When O12 Te3 Tl2 V1 (space group #166) is calculated with DFT-r2SCAN, the energy above hull (E_hull) is 2 meV per atom, the atomisation energy per atom is 4.08 eV/atom, the ρ_calc is 6.73 g/cm3 and the formation energy E_f calculated with spin–orbit coupling (SOC) is -1.286 eV/atom.
We ran DFT-r2SCAN on Co3 Cu4 Sc2 (space group #69) and found that its magnetization M is 0.00 μB/atom.
We ran r2SCAN+U on Ba3 Co1 O9 Ta2 (space group #164) and found that its occupation n_2p per O atom is 5.1 and its occupied O 2p band centre relative to the VBM is -2.53 eV.
When La2 Pt6 Si1 (space group #12) is calculated with DFT-r2SCAN, the ρ × λ (worst axis) is 24.8 ×10⁻¹⁶ Ω m².